Calculated properties

cubic iridium in Fm-3m, no. 225, Ru on Ir's site at the 1/2⟨110⟩ edge dislocation, b = 1/2⟨110⟩, ξ ∥ ⟨112⟩, (111) glide plane, defect repeated periodically every 9.4 Å along the line / PBEsol / dNN(Ru) in the bulk: 2.7 Å / net charge on the ruthenium atom from Löwdin population analysis, in the bulk: 0.12 e
gaseous SiH2(C2H4), name: (ethylene)dihydridosilicon / binary-encounter-Bethe (BEB) theory on Hartree-Fock orbitals with an ωB97M-V threshold (remark: not checked against measurements) / rate coefficient for ionization by electron impact (Maxwell–Boltzmann distribution, k_BT_e = 2 eV): 3.1e-16 m³/s / rate coefficient for ionization by electron impact (Maxwell–Boltzmann distribution, k_BT_e = 3 eV): 2.3e-15 m³/s / rate coefficient for ionization by electron impact (Maxwell–Boltzmann distribution, k_BT_e = 5 eV): 1.4e-14 m³/s / rate coefficient for ionization by electron impact (Maxwell–Boltzmann distribution, k_BT_e = 10 eV): 6.9e-14 m³/s
aqueous cleavage of the Si-Si bond of Si(BH3⁻)(SiH3)(OH)-SiH3 (a cluster model of silicon with boron) by HF2⁻, 3 additional explicit water molecules, 1 M etchant, direct pathway without adduct formation / PBE0-D3(BJ)/SMD//B3LYP-D4 (remark: this method missed its lab check; continuum solvation is poor at so high a charge) / Gibbs energy change ΔG for forming the prereaction complex from the separated reactants at 25 °C: 21.8 kJ/mol / free energy of TS1 (forming Si-F, breaking Si-Si) relative to isolated reactants at 25 °C: 95.2 kJ/mol / Gibbs free energy of the intermediate (bond cleaved, new group on the central atom) relative to the separated reactants at 25 °C: 65.5 kJ/mol / Gibbs free energy of TS2 (3 H transfers) relative to the separated reactants at 25 °C: 65.4 kJ/mol / G(product complex) − G(separated reactants) at 25 °C: -49.5 kJ/mol
bare Ru(0001), reaction HfCl4 → HfCl3* + Cl* at a full inhibitor layer of trimethoxy(propyl)silane (bound by Si(nPr)(OMe)3 → SiC6H15O3* + ½ H2; 1.9 per nm²), 1.57 nm² cell, gas at 10 Pa / transition-state theory on optB88-vdW//r2SCAN+rVV10 (remark: not checked against measurements; from a constrained structure, not a true saddle; the inhibitors move aside, over an unknown barrier; the top may be a constrained point on the way into the layer; with estimated vibrations) / Arrhenius activation energy of the surface reaction starting from the adsorbed state at 250 °C: 0.99 eV / log10 of the first-order rate constant for reaction of the adsorbed species, in s⁻¹, at 250 °C: 4.0 / log10(k_rev/s⁻¹) at 250 °C: -2.1 / log10 of the reaction probability at 250 °C: -4.1
vacancy-compensated Ca-doped HfO2 in the antipolar Pbca structure, 3.12% Ca on cation sites, 1.56% V_O on O sites, epitaxially strained to the (001) plane of the polar phase at -1% biaxial strain, in its own lowest-energy orientation, single Hf31CaO63 SQS / LDA (remark: not checked against measurements) / smallest of the three pseudocubic lattice parameters: 4.931 Å / middle pseudocubic lattice parameter: 5.048 Å / longest pseudocubic lattice parameter: 5.133 Å
MoNI2 adsorbate on the mixed molybdenum/nitrogen termination of beta-Mo2N(001) / optB88-vdW//rev-vdW-DF2 (remark: the same calculation in rev-vdW-DF2 missed its lab check; some starts fell apart, so it may be short-lived) / formation energy relative to Mo(s), HI(g), NH3(g) and H2(g): -3.82 eV
hydroxylated m-HfO2(001) slab with 7.6 bridge-bonded OH per nm² of surface, surface O atom (bonded to H and 2 Hf, and to Mo of the adsorbate; 0.2 Å above the adsorbate-free surface's top heavy atom) beside the adsorbed product of the step O-H* + MoO2Cl2 → O-MoO2Cl* + HCl, θ = 0.95 nm⁻² / r2SCAN ΔSCF on r2SCAN+rVV10 geometries (remark: its lab check passed, but had no case like this; the product may have lower forms) / oxygen 1s ionisation energy referred to the adsorbate-free surface's vacuum level after calibration against a single measured line: 537.33 eV / binding energy offset of the oxygen 1s photoemission peak from the substrate's own peak: 2.02 eV / O 1s core-level shift excluding final-state screening, relative to the same line of the substrate: 1.11 eV / O 1s core-level shift from the substrate line (final-state part only): 0.91 eV
gas-phase dissociation Ta(SiMe3)F4 → TaF4 + SiMe3 / PBE0-D3(BJ)//ωB97X-D3(BJ) (remark: not checked against measurements) / bond strength (BDE, 0 K): 2.47 eV
an extra Ir atom in amorphous HfSiO4, charge 0, mean over cells' lowest sites / r2SCAN (remark: this method missed its lab check; a learned potential made the glass) / distance from Ir to its nearest neighbor: 2.02 Å
amorphous InGaZnO4, O atom (bonded to 1 In, 1 Ga and 2 Zn; 2.90 Å from the defect) at an O vacancy holding one H (charge -1; as H on metal; the missing O was bonded to 1 Ga and 2 Zn; nearest metals Ga at 1.7 Å, Zn at 1.9 Å, Zn at 2.1 Å, Ga at 3.2 Å and Ga at 3.6 Å) / r2SCAN (remark: such values missed their lab check; a learned potential made the glass; it may ionize in a larger cell; metals trap two of the electrons, and in HSE06 such forms are almost never as stable as charge +1) / ¹⁷O QCC (C_Q): -2.68 MHz / electric-field-gradient (EFG) asymmetry η: 0.81
dissociation step *cyclo[C(CH2CH3)(SiI)CHCHCHCH] → *C5H4Et + *SiI on IrSi(011) (Si-terminated, axes b < a < c) / harmonic transition-state theory on RPBE//rev-vdW-DF2 (remark: an adsorbate has partly split) / base-10 logarithm of the per-site reverse rate constant in s⁻¹ at 300 °C and unit coverages: 3.1
the gas-phase dissociative electron attachment e⁻ + Ni(MeCp)H → Ni(MeCp)⁻ + H / ωB97M-V//ωB97X-D3(BJ) (remark: not checked against measurements; a ground state's spin is unsure) / thermodynamic threshold energy at 0 K: 2.21 eV
the gas-phase oxidative addition Rh(acac) + HCl → RhH(acac)Cl, acac: acetylacetonate / ωB97X-D3(BJ) (remark: a ground state's spin is unsure) / net charge on the Rh atom in reactant 1 by Hirshfeld partitioning: 0.36 e
P21/c HfO2 with 6.25% of the cations replaced by Ni, charge-balanced by O vacancies at 3.12% site concentration, zero pressure, one Hf30Ni2O62 SQS / HSE06 on r2SCAN+rVV10 geometries (remark: not checked against measurements) / ΔE_HOMO relative to the polar Pca2_1 phase, aligned at the anions: 0.01 eV / conduction band minimum relative to that of the polar Pca21 phase (aligned at the anions): -0.10 eV
tetragonal pentamolybdenum trisilicide in I4/mcm, no. 140, randomly placed Si vacancies, defect-to-lattice-site ratio 6.2:100, corresponding to 17% of the silicon positions / PBEsol / typical nearest-neighbour Si–Si separation: 3.26 Å / typical nearest-neighbor distance from Si to Mo: 2.50 Å / typical nearest-neighbour Mo–Mo separation: 2.65 Å
surface reaction CH2CH_ads → CH2C_ads + H_ads on RhAl(110), Al/Rh termination / r2SCAN+rVV10//rev-vdW-DF2 (remark: not checked against measurements) / ΔE_rxn (species adsorbed separately): 0.15 eV
Ru vacancy in a stack of amorphous Al2O3 between Ru(0001) electrodes, interface 1, electrode-side interfacial plane, coordination 1 O + 9 Ru, 10.5×10^13 cm^-2 / LAK (remark: one site in one model; includes a wider rearrangement of the stack; far spins add noise; not checked against measurements) / formation energy at the electrode's Fermi level (against hcp Ru): 1.13 eV
CF2 on the bare (10-10) surface of wurtzite ZnO, adsorbed without dissociation, 0.75/nm² / HSE06-D3//r2SCAN+rVV10 (remark: not checked against measurements; a bond of the surface opens) / ΔE_ads (negative means binding): -2.36 eV
gas-phase ligand exchange RhCp(CO)2 + AlCl3 → RhCl(CO)2 + AlCpCl2 / PW6B95-D3(BJ)//ωB97X-D3(BJ) (remark: not checked against measurements) / ΔrH(298 K): 140.6 kJ/mol
reaction Mo(Cp)* + H* → Mo* + CpH* on Mo(321) / r2SCAN+rVV10//rev-vdW-DF2 (remark: the same calculation in rev-vdW-DF2 missed its lab check; the saddle is only one stage's, and another may be higher; DFT didn't follow the whole path) / transition-state energy relative to the separately adsorbed reactants: 1.88 eV
4H-silicon carbide in P6_3mc, no. 186, iron replacing silicon, 4H polytype, charge 0, spin 2, on the hexagonal site of Si, about Cs symmetry, nucleus: Si with 4 C at 1.86 to 1.89 Å, 3.09 Å from the atom with the most spin, the lower in isotropic coupling's size of 2 such / HSE06 (remark: the isotropic part lacks core polarization) / Si-29 contact hyperfine constant: -3.51 MHz / anisotropic ²⁹Si hyperfine constant b (A∥ = a + 2b): -0.88 MHz
the second intermediate in the aqueous cleavage of the Si-O bond of Si(NH2)(OH)2-OSiH3 (a cluster model of silicon oxynitride) by H3PO4, 3 further explicit waters, etchant at 1 mol/L, associative path; at this point: adduct / B3LYP-D4/C-PCM / Si–O distance to the leaving group: 1.870 Å
BF2-OSi(OH)3 + HF reaction in water (B–O cleavage, borosilicate glass cluster model), 3 added explicit waters, c(etchant) = 1 mol/L, along the associative path / ωB97M-V/SMD//B3LYP-D4 (remark: this method missed its lab check; no saddle was found, so a constrained structure stands in for it) / electronic energy of TS2 (B-O bond cleavage and H transfer) relative to the separated reactants: -17.1 kJ/mol
the reaction CH3CH2CH* → CH3CH2C* + H* on Ni(111) / rev-vdW-DF2 (remark: not checked against measurements) / ΔE_rxn (species adsorbed separately): -0.63 eV